ordered GaAs<sub>0.75</sub>P<sub>0.25</sub> (space group P-43m, No. 215), neutral As<sub>P</sub>, 32-atom cell
functional: DFT (PBE)
mean radial shift ⟨Δr⟩ of the defect's first neighbours (negative if inward): 0.071 Å
max. displacement of host atoms: 0.071 Å